First-principles data

Cu₅CdO₆ (Cm, No. 8) / PBE+D3(BJ) / theoretical energy band gap 0.0 eV
ZnSnPAs (I2₁2₁2₁, No. 24) / GGA-PBE / mean atomic volume 25 Å³ per atom